| formula | symmetry | system | functional | remark | volume [Å³/atom] |
|---|---|---|---|---|---|
| YGaSnSi | P4/mmm | +3% biaxial strain in the (110) plane | GGA-PBEsol | - | 21.4 |
| Ti6C3N2 | C2/m, no. 12 | biaxial ε_∥ = -3%, (010) plane | optPBE-vdW | - | 10.5 |
| Cu2ZrS3 | P21/m | - | DFT-LDA | doubtful: it relaxed to a cell whose proportions differ from the given one's by over 8% | 17.4 |
| VCrPt6 | P4/mmm, no. 123 | - | r²SCAN | - | 14.8 |
| Pb4O2TeSe | Amm2, no. 38 | - | MACE-MPA-0 (machine-learned potential) | - | 26.9 |
| SnSO3 | P2_1/m, no. 11 | - | DFT-LDA | - | 13.3 |
| Cs4Pd2Te3Se | Pm, no. 6 | - | r²SCAN | - | 37.1 |
| KScRu2O6 | P4/mmm | at 6 GPa | GGA-PBEsol | - | 11.0 |
| La2ZnPtO6 | C2/m, no. 12 | - | HSE | - | 12.6 |
| Sn4S5Te3 | P3m1, no. 156 | - | rev-vdW-DF2 | - | 26.1 |
| La6GdSe8 | Fm-3m, no. 225 | biaxial ε_∥ = -3.6%, (001) plane | GGA-PBEsol | - | 26.9 |
| B7N5P2 | R3m, no. 160 | biaxial ε_∥ = +0.75%, (11-20) plane | SevenNet-0 (machine-learned potential) | - | 7.6 |
| Mg8SeTe7 | Pmm2, no. 25 | +3% strain applied along the [010] axis | CHGNet 0.3.0 (machine-learned potential) | - | 33.6 |
| Sc2Ni2Zn | Immm, no. 71 | biaxial ε_∥ = -1.5%, (010) plane | r²SCAN | - | 15.4 |
| Ba4Mg4AlGa3 | I4mm, no. 107 | -1.5% strain applied along the [110] axis | r²SCAN | - | 30.8 |
| Rh2Co | C2/m | +0.75% uniaxial strain along [010] | GGA-PBEsol | - | 12.7 |
| In3PAs2 | Immm, no. 71 | - | GGA-PBEsol | - | 21.9 |
| Hf3ZrC2 | Pm, no. 6 | -2% strain applied along the [010] axis | r²SCAN | - | 16.4 |
| Ca2RuAgO6 | R3, no. 146 | - | MACE-MPA-0 (machine-learned potential) | - | 14.5 |
| KNaNb2S6 | Pmm2, no. 25 | - | GGA-PBEsol | - | 22.6 |
| LiCd2GaTe4 | I-42m, no. 121 | - | r²SCAN | - | 32.5 |
| Ca8Bi3AsO2 | Amm2, no. 38 | - | GGA-PBEsol | - | 25.1 |
| Pd7Ni3 | C2/m, no. 12 | - | r²SCAN | - | 13.9 |
| SrGeZnSb2 | Cmc2_1, no. 36 | - | PET-MAD-S 1.6 (machine-learned potential) | - | 27.4 |